Simulation summary

- amorphous HfO2 surface with F at an areal density of 6.7 atoms/nm², F atom (bonded to Si) of intact adsorbed SiF4, coverage = 0.84/nm2: HSE06 ΔSCF on r²SCAN+rVV10 geometries (remark: not checked against measurements; one small patch, and a learned potential made the glass; the surface is metastable, as it has a lower form; a bond of the surface opens) F 1s binding energy shift relative to F bonded to Si in gas-phase SiF4 -2.52 eV